Computed values

| crystal | symmetry | method | remark | result |
|---|---|---|---|---|
| CaSi₂ | R3̄m | PBEsol + defect scattering theory | not checked against measurements; this defect holds the excess only above a site fraction of about 1e-03 at 400 °C; may not be converged with the cell's size | residual resistivity per at.% excess Si (dilute limit, off-center Si on the Ca site as the compensating defect) 23.2 μΩ-cm |
| Pt₂Si | I4/mmm | RPBE + defect scattering theory | not checked against measurements; this defect holds the excess only above a site fraction of about 2e-02 at 400 °C; spin-orbit coupling would change it | ρ_0 per at.% excess Si (dilute limit, Si_Pt antisites) 21.1 μΩ-cm |
| ZrSi | Cmcm | PBEsol + defect scattering theory | not checked against measurements; this defect holds the excess only above a site fraction of about 3e-15 at 400 °C | residual resistivity per at.% excess Si (dilute limit, off-center Si on the Zr site as the compensating defect) 34.6 μΩ-cm |
| NiSi₂ | Fm3̄m | r2SCAN + defect scattering theory | not checked against measurements; the real crystal may never be dilute in its defects | off-stoichiometry residual resistivity coefficient per at.% Si excess, for Si-rich material with V_Ni vacancies at low defect concentration 26.5 μΩ-cm |
| CaSi | Cmcm | RPBE + defect scattering theory | not checked against measurements; this defect holds the excess only above a site fraction of about 2e-04 at 400 °C | residual resistivity per at.% excess Si (dilute limit, off-center Si on the Ca site as the compensating defect) 48.9 μΩ-cm |
| LuSi | Cmcm | r2SCAN + defect scattering theory | not checked against measurements; this defect holds the excess only below a site fraction of about 1e-10 at 400 °C | off-stoichiometry residual resistivity coefficient per at.% Si excess, for Si-rich material with V_Lu vacancies at low defect concentration 87.0 μΩ-cm |
| Rh₂Si | Pnma | r2SCAN + defect scattering theory | not checked against measurements; this defect holds the excess only below a site fraction of about 3e-06 at 400 °C | Δρ_0 per at.% excess Si, Rh(4c)-vacancy-compensated, dilute limit, site with NN Si at 2.47 Å 104 μΩ-cm |
| Ta₂Si | I4/mcm | r2SCAN + defect scattering theory | not checked against measurements; this defect holds the excess only below a site fraction of about 5e-21 at 400 °C; spin-orbit coupling would change it | off-stoichiometry residual resistivity coefficient per at.% Si excess, for Si-rich material with V_Ta vacancies at low defect concentration 175 μΩ-cm |
| ScSi | Cmcm | RPBE + defect scattering theory | not checked against measurements; this defect holds the excess only above a site fraction of about 5e-10 at 400 °C | residual resistivity per at.% excess Si (dilute limit, off-center Si on the Sc site as the compensating defect) 40.5 μΩ-cm |